First-principles data

r²SCAN run on Ge (space group Fd-3m), cleavage through a sheet of Si on Ge sites in the (100) plane, 1.55 Si atoms/nm² (1 per 4 primitive surface cells), charge-neutral supercell, cleaved between atomic layers 1.42 Å apart (remark: on a k-mesh that may miss the band edges) finished: calculated bandgap at a rigid opening displacement of 2.2 Å = 0.00 eV